Relaxed structures from a DFT study of an O vacancy near the interface of orthorhombic Hf0.5Zr0.5O2(100) on amorphous Al2O3

They can include metastable forms and reference structures, such as a clean host or a free molecule. Learned potentials proposed many of the starting structures, and made any amorphous part.

A periodic cell (Al108Hf50O361Zr50, charge +1, net moment 1 μB), relaxed in HSE06:
569
Lattice="11.3553 11.343 0 -11.2586 11.343 0 0 0 24.4208" pbc="T T T"
O -7.693 8.173 0.115
O 3.618 8.174 0.117
O -3.767 8.671 0.102
O 7.546 8.66 0.084
O -6.827 10.776 0.093
O 4.489 10.768 0.093
O -5.05 12.937 0.104
O 6.251 12.943 0.098
O -4.146 15.308 0.071
O 7.158 15.312 0.067
O 1.384 3.391 0.169
O -2.675 6.103 0.173
O 1.436 14.733 0.165
O -6.555 15.834 0.232
O 4.749 15.838 0.231
O -2.626 17.442 0.166
O -1.229 10.071 0.39
O 10.072 10.072 0.387
O -0.169 6.456 0.515
O -9.504 10.988 0.519
O 1.815 10.992 0.514
O -2.301 13.524 0.47
O 9.01 13.526 0.481
O -0.124 17.802 0.512
Zr -4.899 11.11 0.946
Zr 6.407 11.119 0.948
Zr 4.148 6.38 1.055
Zr -9.348 12.979 1.134
Zr 1.957 12.982 1.134
Zr -2.387 15.592 1.149
Zr 4.193 17.727 1.053
Zr -2.438 4.25 1.153
Zr -0.205 8.308 1.23
Zr -0.157 19.656 1.228
Hf 1.078 5.062 1.419
Hf 1.125 16.408 1.414
Hf -3.753 7.212 1.504
Hf -8.063 9.732 1.459
Hf 3.246 9.731 1.464
Hf -1.393 11.96 1.55
Hf 9.914 11.961 1.55
Hf -5.719 14.385 1.468
Hf 5.585 14.39 1.467
Hf -3.701 18.554 1.498
O -7.483 13.172 1.806
O 3.824 13.17 1.801
O -3.154 10.961 1.96
O 8.151 10.959 1.958
O -0.659 4.05 2.079
O 1.535 8.615 2.076
O -0.608 15.388 2.073
O 1.582 19.955 2.073
O -5.382 6.189 2.238
O 5.929 6.19 2.235
O -1.857 7.927 2.42
O -1.811 19.27 2.417
O 0.412 1.147 2.488
O 2.796 5.649 2.523
O -6.224 10.221 2.464
O 5.084 10.224 2.466
O 0.463 12.489 2.488
O 2.842 16.993 2.519
O -3.952 14.76 2.568
O 7.353 14.761 2.568
O -7.455 8.008 2.735
O 3.854 8.009 2.738
O -5.207 12.565 2.712
O 6.099 12.568 2.709
O 1.624 3.407 2.791
O -2.942 5.673 2.798
O 1.673 14.75 2.788
O -2.891 17.016 2.793
O -0.758 10.302 2.875
O -0.709 21.641 2.872
O 0.38 6.421 3.094
O -4.208 8.554 3.097
O 7.098 8.553 3.094
O -8.661 10.955 3.114
O 2.647 10.954 3.116
O 0.427 17.761 3.092
O -1.864 13.127 3.202
O 9.442 13.125 3.205
O -6.377 15.303 3.215
O 4.927 15.301 3.216
Zr -2.515 9.658 3.705
Zr 8.791 9.658 3.704
Zr -6.914 11.98 3.724
Zr 4.393 11.981 3.726
Zr -0.161 2.894 3.779
Zr 2.111 7.432 3.787
Zr -0.112 14.237 3.777
Zr 2.159 18.775 3.785
Zr -4.717 5.134 3.862
Zr -4.666 16.476 3.859
Hf 3.074 4.088 4.114
Hf -1.422 6.371 4.076
Hf -5.979 8.652 4.085
Hf 5.33 8.652 4.087
Hf -10.505 10.899 4.099
Hf 0.802 10.898 4.101
Hf -3.699 13.191 4.077
Hf 7.607 13.192 4.078
Hf 3.12 15.433 4.114
Hf -1.373 17.716 4.074
O -3.568 11.123 4.633
O 7.735 11.123 4.631
O -8.063 13.372 4.633
O 3.24 13.372 4.633
O -1.285 4.345 4.67
O -5.849 6.622 4.709
O 5.458 6.621 4.708
O 0.96 8.867 4.657
O -1.239 15.688 4.666
O 1.006 20.209 4.653
O 0.156 1.287 5.124
O 2.419 5.831 5.124
O -2.083 8.106 5.087
O -6.609 10.394 5.116
O 4.698 10.394 5.117
O 0.205 12.63 5.124
O 2.467 17.175 5.124
O -2.036 19.45 5.086
O -4.316 14.884 5.185
O 6.99 14.884 5.187
O 1.322 3.55 5.412
O -3.203 5.833 5.382
O -7.743 8.126 5.384
O 3.565 8.126 5.388
O -0.918 10.372 5.448
O -5.442 12.643 5.379
O 5.863 12.644 5.379
O 1.369 14.895 5.412
O -3.155 17.178 5.381
O -0.87 21.716 5.447
O -0.169 6.581 5.809
O -4.67 8.867 5.796
O 6.637 8.867 5.799
O -9.205 11.099 5.829
O 2.102 11.099 5.832
O -2.404 13.382 5.823
O 8.901 13.382 5.824
O 4.401 15.65 5.841
O -6.904 15.65 5.842
O -0.122 17.925 5.809
Zr -2.556 4.088 6.412
Zr 4.232 6.366 6.407
Zr -0.296 8.633 6.404
Zr -4.792 10.902 6.389
Zr 6.514 10.903 6.388
Zr -9.302 13.131 6.404
Zr 2.002 13.133 6.404
Zr -2.507 15.431 6.41
Zr 4.28 17.711 6.407
Zr -0.244 19.978 6.401
Hf 0.965 5.147 6.723
Hf -3.541 7.425 6.712
Hf -8.044 9.701 6.741
Hf 3.261 9.701 6.743
Hf -1.278 11.962 6.724
Hf 10.032 11.964 6.723
Hf -5.761 14.221 6.745
Hf 5.546 14.224 6.745
Hf 1.014 16.493 6.725
Hf -3.491 18.769 6.712
O -0.726 3.999 7.31
O -5.227 6.274 7.261
O 6.081 6.28 7.263
O 1.534 8.602 7.311
O -2.991 10.837 7.32
O 8.316 10.838 7.319
O -7.475 13.075 7.31
O 3.831 13.074 7.309
O -0.677 15.343 7.309
O 1.584 19.946 7.306
O 0.459 1.121 7.731
O 2.733 5.675 7.709
O 0.505 12.462 7.733
O 2.782 17.017 7.712
O -1.78 7.957 7.762
O -6.254 10.213 7.794
O 5.052 10.212 7.795
O -3.993 14.765 7.758
O 7.314 14.762 7.761
O -1.73 19.306 7.763
O -2.857 5.679 7.991
O -7.408 7.963 8.006
O 3.898 7.963 8.011
O -0.662 10.207 8.041
O -5.114 12.503 8.043
O 6.192 12.503 8.044
O -2.807 17.025 7.991
O -0.609 21.555 8.039
O 1.612 3.397 8.057
O 1.66 14.74 8.059
O 0.387 6.305 8.452
O -4.132 8.527 8.45
O 7.179 8.53 8.46
O -8.61 10.82 8.498
O 2.695 10.824 8.502
O -1.847 13.126 8.481
O 9.459 13.121 8.484
O -6.35 15.337 8.49
O 4.956 15.336 8.49
O 0.434 17.65 8.452
Zr -0.194 2.867 9.048
Zr -4.676 5.163 9.014
Zr 2.123 7.384 9.005
Zr -6.864 11.926 9.048
Zr 4.439 11.933 9.041
Zr -0.148 14.214 9.046
Zr -4.625 16.505 9.011
Zr 2.174 18.735 9.009
Zr -2.46 9.712 9.082
Zr 8.86 9.72 9.077
Hf -10.472 10.819 9.299
Hf 0.826 10.822 9.295
Hf 3.106 4 9.363
Hf -1.419 6.389 9.353
Hf -5.915 8.577 9.404
Hf 5.396 8.579 9.4
Hf -3.645 13.197 9.417
Hf 7.662 13.199 9.419
Hf 3.154 15.358 9.364
Hf -1.37 17.744 9.353
O -5.921 6.541 9.835
O 5.388 6.543 9.836
O 0.965 8.82 9.941
O -8.049 13.313 9.948
O 0.992 20.16 9.931
O -1.226 4.369 10.002
O -3.573 11.178 9.982
O 7.725 11.171 9.985
O 3.264 13.323 9.953
O -1.172 15.722 10.002
O 2.462 5.732 10.245
O 2.502 17.085 10.244
O 0.208 1.196 10.299
O 0.255 12.542 10.305
O -4.216 14.939 10.342
O 7.086 14.937 10.347
O -1.99 8.117 10.42
O -1.959 19.47 10.422
O -6.55 10.335 10.51
O 4.747 10.34 10.51
O -3.229 5.886 10.551
O -0.983 10.433 10.635
O 10.315 10.441 10.64
O -3.184 17.234 10.551
O 1.32 3.484 10.722
O -7.772 8.066 10.668
O 3.536 8.062 10.672
O -5.507 12.693 10.722
O 5.801 12.694 10.725
O 1.365 14.831 10.722
O -4.507 8.903 11.001
O 6.765 8.895 11.033
O -0.161 6.621 11.181
O -9.185 10.931 11.195
O 2.119 10.939 11.2
O -2.353 13.377 11.163
O 8.947 13.369 11.171
O -6.888 15.579 11.234
O 4.414 15.591 11.23
O -0.137 17.971 11.182
Zr -9.383 12.905 11.529
Zr 1.927 12.924 11.529
Zr 4.113 6.27 11.63
Zr -0.24 8.756 11.648
Zr 4.152 17.63 11.642
Zr -2.676 4.161 11.659
Zr -4.78 10.861 11.699
Zr 6.527 10.874 11.699
Zr -2.628 15.506 11.652
Zr -0.196 20.109 11.655
Hf 0.826 5.065 11.886
Hf 0.849 16.414 11.881
Hf -3.428 7.418 11.963
Hf -3.38 18.76 11.963
Hf -7.91 9.545 12.117
Hf 3.382 9.558 12.07
Hf -1.24 11.963 12.17
Hf 10.06 11.962 12.183
Hf -5.93 14.068 12.231
Hf 5.368 14.086 12.22
O -5.402 6.853 12.341
O 5.913 6.792 12.356
O -0.842 4.154 12.657
O 2.37 5.959 12.742
O -2.854 10.687 12.706
O 8.432 10.691 12.725
O -0.798 15.479 12.653
O 2.396 17.282 12.736
O 1.511 8.549 12.826
O -7.85 13.325 12.765
O 3.455 13.336 12.777
O 1.555 19.891 12.793
O 0.38 1.664 12.929
O 0.445 12.993 12.938
O -4.156 14.729 12.965
O 7.141 14.722 12.965
O -2.993 5.707 13.102
O -1.62 8.083 13.132
O -0.183 10.36 13.114
O -2.928 17.057 13.106
O -1.597 19.449 13.141
O -0.135 21.707 13.116
O -6.095 9.792 13.184
O 5.201 9.833 13.183
O -5.144 12.251 13.215
O 6.13 12.258 13.228
O -7.49 7.713 13.438
O 3.846 7.744 13.448
O 7.364 8.245 13.844
O -3.907 8.268 13.826
O -1.889 1.991 13.914
Al -0.347 3.005 13.945
O 1.368 3.902 13.913
Al 5.646 7.696 13.922
Al -5.671 7.816 13.89
O -8.428 10.447 13.905
O 2.879 10.467 13.902
O -1.823 13.322 13.898
Al -0.293 14.339 13.94
O 1.416 15.219 13.929
Al 2.157 7.179 14.083
Al -2.612 9.511 14.069
Al 8.642 9.508 14.087
O -6.844 15.126 14.147
O 4.46 15.164 14.137
Al 2.155 18.518 14.052
Al 2.88 2.906 14.189
Al 1.216 9.913 14.176
Al 2.942 14.266 14.203
Al 1.256 21.269 14.195
Al -3.335 14.064 14.357
Al 7.936 14.051 14.368
O 0.364 6.448 14.54
O 0.348 17.731 14.479
Al -3.63 5.733 14.747
Al -1.132 7.351 14.743
O 5.942 6.049 14.818
O -5.375 6.093 14.793
Al 4.277 9.856 14.815
Al -4.84 11.657 14.841
Al -3.553 17.069 14.753
Al -1.091 18.717 14.752
Al 6.386 11.657 14.854
Al -7.084 9.947 15.009
Al 4.483 5.136 15.227
Al 4.522 16.537 15.203
O 1.787 8.506 15.332
O -3.493 10.546 15.267
O 7.717 10.534 15.273
O 1.619 19.781 15.293
O -3.232 4.126 15.419
Al 0.979 4.982 15.415
O 2.787 5.818 15.366
O -1.216 9.043 15.399
O -3.148 15.474 15.415
Al 1.009 16.323 15.407
O 2.802 17.175 15.358
O -1.265 20.417 15.422
O -6.02 8.531 15.493
O 5.232 8.485 15.509
O -4.238 13.138 15.492
O 6.992 13.137 15.506
O -0.505 3.904 15.582
O -10.531 10.98 15.638
O 0.816 10.953 15.636
O -8.935 13.457 15.552
O 2.457 13.471 15.603
O -0.448 15.214 15.591
O -2.387 6.592 15.729
O -2.349 17.959 15.749
O 4.951 11.205 15.793
O -6.226 11.314 15.807
O -8.059 9.931 16.528
Al -9.598 12.247 16.51
Al 1.685 12.261 16.466
Al -1.942 3.998 16.649
Al -0.25 9.938 16.599
Al -0.241 21.314 16.588
Al -1.881 15.325 16.664
O 4.447 4.873 16.976
Al 6.089 8.131 17.026
Al -5.173 8.152 16.999
Al 2.339 8.721 17.01
Al -3.066 10.299 16.963
Al 8.218 10.296 16.952
O 4.494 16.25 16.954
Al 2.256 19.987 16.953
O 1.185 5.23 17.231
Al -3.91 13.32 17.186
Al 7.377 13.339 17.191
O 1.212 16.579 17.224
O -2.228 2.327 17.261
O -3.433 8.628 17.326
O -2.156 13.658 17.27
O -4.65 6.464 17.432
O 7.803 8.643 17.365
O -1.452 10.891 17.44
O 9.811 10.912 17.439
O -4.626 17.8 17.447
Al 2.932 5.667 17.491
Al -6.958 10.998 17.493
Al 4.415 11.014 17.519
Al 2.965 17.01 17.48
Al -2.743 6.881 17.679
O 7.342 11.631 17.741
O 0.551 12.728 17.744
Al -2.714 18.218 17.701
O 0.475 1.387 17.752
O 3.142 7.387 17.788
O 0.78 9.169 17.817
O -3.925 11.63 17.76
O 2.775 11.682 17.75
O 3.129 18.728 17.778
O 0.759 20.513 17.811
O -5.953 9.417 17.932
O 5.216 9.41 17.914
O -8.467 11.974 17.851
O -4.788 14.565 17.869
O 6.498 14.577 17.887
Al -5.315 16.186 17.926
Al 5.987 16.211 17.914
O -2.303 5.084 17.988
O -2.268 16.416 17.993
Al -1.189 1.211 18.194
O -0.961 7.163 18.248
Al -1.127 12.537 18.195
O -0.936 18.492 18.268
Al 0.214 5.849 18.59
Al 0.262 17.195 18.6
O -6.189 11.654 18.993
O 5.13 11.747 18.953
Al -9.613 12.421 19.174
Al 1.696 12.358 19.152
O 3.117 5.339 19.314
Al 0.065 8.33 19.311
O 3.142 16.679 19.299
Al 0.089 19.682 19.309
O 1.225 6.986 19.483
Al -4.367 11.442 19.468
Al 6.955 11.471 19.467
O 1.256 18.343 19.493
Al -6.312 9.21 19.615
Al 4.977 9.177 19.639
O -3.317 6.805 19.723
O 1.741 14.131 19.73
O -5.384 16.261 19.689
O 5.908 16.286 19.68
O -3.269 18.145 19.716
O -1.129 2.102 19.765
O 1.671 2.834 19.752
O -0.456 4.726 19.772
Al 3.056 7.211 19.793
O -8.088 9.195 19.842
O -1.061 13.421 19.762
O -0.394 16.047 19.766
Al 3.098 18.584 19.765
O -6.319 7.473 19.871
O 5.011 7.452 19.867
O 3.216 9.16 19.863
Al -2.264 5.136 19.963
O -10.783 11.188 19.983
O 0.536 11.163 19.982
O -2.499 11.492 20.046
O 8.792 11.509 20.044
Al -2.203 16.462 19.961
O -1.46 8.891 20.142
O -1.432 20.251 20.134
Al 3.087 15.216 20.244
O -3.189 3.7 20.317
Al 3.048 3.87 20.256
Al -4.996 6.463 20.349
O 6.362 10.043 20.326
O -3.126 15.026 20.319
Al 0.073 3.188 20.408
Al 6.327 6.438 20.353
O -4.909 10.018 20.362
O 2.85 11.839 20.435
Al -6.815 12.416 20.443
O -4.452 12.967 20.363
O 6.842 12.983 20.377
O -6.81 14.173 20.35
O 4.493 14.186 20.354
Al 0.143 14.506 20.394
O -8.495 11.877 20.503
Al 4.517 12.434 20.452
Al -4.977 14.71 20.507
Al 6.321 14.736 20.495
Al -2.661 13.296 20.639
Al 8.636 13.318 20.646
Al -9.253 10.235 20.75
Al -1.065 10.581 20.669
Al 10.241 10.595 20.664
Al 2.061 10.218 20.756
O 0.834 8.922 20.981
O 0.866 20.285 20.974
Al -2.348 19.043 21.146
Al -2.394 7.695 21.152
O -1.982 5.989 21.57
O -1.931 17.333 21.558
O 3.044 7.157 21.814
O 3.081 18.512 21.808
O 2.499 4.287 21.943
O 2.534 15.635 21.927
O -3.561 8.713 22.035
O 7.727 8.727 22.01
O -6.265 11.639 21.968
O 5.045 11.636 21.967
O 0.2 2.752 22.119
O -4.882 6.26 22.085
Al -4.994 10.299 22.114
Al 6.321 10.287 22.101
O 0.26 14.084 22.11
O -4.82 17.594 22.088
O -5.006 14.859 22.309
O 6.289 14.872 22.302
Al 0.267 8.11 22.421
O -8.526 10.09 22.42
O 2.787 10.096 22.419
O -1.007 10.556 22.419
O 10.284 10.567 22.416
O -2.516 13.394 22.403
O 8.78 13.408 22.409
O 0.51 17.702 22.448
Al 0.312 19.459 22.411
O 0.468 6.354 22.451
O 5.292 8.883 22.54
O -6.009 8.889 22.563
Al 2.169 17.245 22.646
Al 2.124 5.894 22.657
Al -7.712 8.548 22.806
Al 3.591 8.547 22.811
Al 1.775 2.972 22.919
O -1.443 7.981 22.904
Al 1.828 14.319 22.915
O -1.407 19.331 22.881
Al -4.71 7.782 23.116
Al 6.595 7.779 23.109
Al -7.626 11.479 23.107
Al 3.691 11.479 23.117
Al -1.247 5.996 23.3
Al -1.198 17.336 23.291
Al -1.129 2.469 23.424
Al -2.466 9.576 23.414
Al 8.84 9.584 23.406
O -3.888 10.862 23.402
O 7.413 10.861 23.396
O -8.543 12.936 23.391
O 2.772 12.938 23.373
Al -3.937 13.833 23.428
Al -1.073 13.807 23.415
Al 7.351 13.846 23.417
Al -5.195 16.322 23.421
Al 6.108 16.332 23.419
O -1.272 4.221 23.786
O 0.812 8.936 23.841
Al 0.24 10.674 23.83
O -1.219 15.561 23.778
O 0.846 20.28 23.837
Al 0.281 22.019 23.827
O -0.18 1.094 24.238
O -0.127 12.436 24.24
O -5.383 6.687 24.34
O 5.92 6.686 24.335
O 2.425 5.825 24.381
O 2.472 17.167 24.373
